First-principles data

With BEEF-vdW, we obtain for orthorhombic Au5Ag (Cmmm) (remark: doubtful) a density of states within about 0.4 eV of the Fermi level of 0.262 states/eV per atom.
With r2SCAN, we obtain for tetragonal Ge2Si(101) (I4_1/amd) (11.6 Å film with H-terminated surfaces) an ionization energy of 4.55 eV.
With r2SCAN+rVV10, we obtain for Bi substituting for Pb in NaHgPbSb (F-43m) (25% Bi) a computed gap between filled and empty levels of 0.000 eV.
Calculations on tin replacing bismuth in rhombohedral Sr3BiO6 (R-3) (substituted fraction x = 1/4) with r2SCAN yield a lattice constant a of 6.196 Å, a lattice constant c of 14.73 Å, a mean distance from the doped site to its 6 nearest neighbours of 2.058 Å and a change in volume per atom of -0.668 %.
Calculations on trigonal Cd3Zn3Se2Te4 (P3m1) with DD-PBE0 yield a computed widest gap near the Fermi level of 1.048 eV and a computed gap between filled and empty levels of 1.048 eV.
Calculations on rhombohedral In3Se2(10-11) (R-3m) (10.5 Å thick) with HSE06 yield a work function of 4.34 eV.
Calculations on a 2D sheet of triclinic In2SiS3 (P-1) (3-layer) with r2SCAN+rVV10 (remark: doubtful: the k-points may have missed a band edge, or a crossing of bands) yield a mean electron effective mass of 0.81 m_e.
With HISS, we obtain for sodium replacing scandium in monoclinic wolframite ScNbO4 (substituted fraction x = 1/4) a computed gap between filled and empty levels of 3.333 eV, a net spin moment of the cell of 2 μB and a largest spin moment on one atom of 0.844 μB.
With SCAN+rVV10, we obtain for the (110) surface of LiAlO2 (I41/amd) (8.2 Å film) (remark: doubtful: it includes the strain energy of another functional's geometry) a surface energy of 2.39 J/m2.
With r2SCAN, we obtain for rhombohedral Ta2W5(0001) (R-3m) (12.9 Å thick) a surface energy of 3.68 J/m2.
With r2SCAN, we obtain for tetragonal Hf2ZrTiN4 (P4mm) a lattice constant a of 3.168 Å and a lattice constant c of 8.964 Å.
With HSE06+D3(BJ), we obtain for a sheet of Ta2WS5Se (Cm) (1 layer) (remark: doubtful: it includes the strain energy of another functional's geometry) a formation energy of -0.95 eV/atom.
Calculations on a sheet of CoTe (P4/nmm) (3 layers) with r2SCAN+rVV10 yield a mean distance to the nearest neighbour of 2.454 Å, a height between the outermost atoms of 15.32 Å and a mean spacing of the layers of 6.049 Å.
Calculations on hafnium replacing titanium (next to 6 Al and 6 Ti) in orthorhombic TiAl (Pmma) (substituted fraction x = 1/16) with r2SCAN yield a substitution energy of 0.35 eV.
With r2SCAN, we obtain for germanium replacing tin in orthorhombic ScAgSnS4 (Imma) (substituted fraction x = 1/4) a lattice constant a of 7.560 Å, a lattice constant b of 7.571 Å, a lattice constant c of 10.71 Å, a mean distance from the doped site to its 6 nearest neighbours of 2.457 Å and a change in volume per atom of -1.675 %.
Calculations on a neutral Se vacancy in Pu4SeS3 (Pm-3m) (32-atom cell) with HSEsol yield a net spin moment of the cell of 96.02 μB and a largest spin moment on one atom of 5.195 μB.
Calculations on tetragonal Cu2CdSiS4(100) (I-42m) (13.5 Å thick) with r2SCAN yield a surface energy of 0.92 J/m2.
Calculations on a neutral oxygen monovacancy (site 1 of 4) in triclinic MnVP2O8F2 (P-1) (28-site supercell) with HSE06 yield a computed widest gap near the Fermi level of 3.034 eV, a computed gap between filled and empty levels of 3.034 eV, a net spin moment of the cell of 10 μB and a largest spin moment on one atom of 3.451 μB.
Calculations on a neutral titanium monovacancy (site 4 of 5) in tetragonal Ti12PtIn3 (P4/mmm) (32-atom simulation cell, with respect to the elemental phases) with PET-OMAD-S (machine-learned potential) yield a formation energy of 1.52 eV.
With MACE-MPA-0 (machine-learned potential), we obtain for rhombohedral Fe5Co2 (R-3m) a shear modulus (Hill average) of 104.5 GPa, a Young's modulus (Hill average) of 269.8 GPa, an elastic constant C11 of 382.4 GPa, an elastic constant C12 of 150.7 GPa, an elastic constant C13 of 118.6 GPa and an elastic constant C33 of 391.3 GPa.
With HISS, we obtain for bismuth replacing tin (site 1 of 3) in monoclinic Sn3PtS5Te3 (Cm) (substituted fraction x = 1/6) a density of states within about 0.4 eV of the Fermi level of 0.180 states/eV per atom.
Calculations on phosphorus replacing sulfur in trigonal W2SSeTe2 (P3m1) (substituted fraction x = 1/4) with r2SCAN+D3(BJ) yield a computed gap between filled and empty levels of 0.000 eV.
Calculations on tetragonal Al2BP2As(100) (I-4m2) (9.1 Å thick) with PBEsol yield a work function of 5.00 eV.
With r2SCAN, we obtain for niobium replacing hafnium (next to 3 C and 3 N) in trigonal Hf2ZrC2N (P3m1) (substituted fraction x = 1/8) a substitution energy of 1.34 eV.
Calculations on Se substituting for Te in Sc6CrTe2 (P-62m) (1 in 6) with r2SCAN+SOC yield a density of states within about 0.4 eV of the Fermi level of 0.730 states/eV per atom.
Calculations on tetragonal Hf4CuZn (P4/mmm) with MACE-MPA-0 (machine-learned potential) yield a volume of 19.3 Å³/atom.
Calculations on Ca3Al2Si2 (Immm) with HSE06 (remark: doubtful: it includes the strain energy of another functional's geometry) yield a formation energy of -0.45 eV/atom.
With r2SCAN+SOC, we obtain for cubic ScHfIrPd(110) (F-43m) (9.2 Å thick) a work function of 3.92 eV.
With PBEsol, we obtain for tetragonal MoNi2Cu(110) (P4/mmm) (5.5 Å thick) a computed band gap of 0.00 eV.
With PET-MAD-S 1.6 (machine-learned potential), we obtain for the (100) surface of CsTaSBr4 (C2) (16.9 Å film) a surface energy of 0.04 J/m2.
Calculations on orthorhombic GaBiO4(010) (Cmmm) (10.1 Å thick) with HSE12 yield a computed smallest direct gap of 1.929 eV.
With r2SCAN, we obtain for aluminum replacing zinc in tetragonal MgAgZn2 (I4/mmm) (substituted fraction x = 1/16) a substitution energy of 0.20 eV.